First-principles data

CuAu-I AlInAs2, uniaxial [110] strain of -0.8% / GLLB-SC / conduction-band effective mass 0.09 m0
Ga3Al2P2As3 (No. 44) / mBJ (remark: doubtful) / conduction-band effective mass 0.16 m0
Ga3AlP4 (No. 156), uniaxial [0001] strain of +2% / WC / conduction-band effective mass 0.28 m0
CaHf2O5 (No. 63), biaxially strained by +1.5% in the (001) plane, cell otherwise fixed / DFT-LDA / conduction-band effective mass 1.83 m0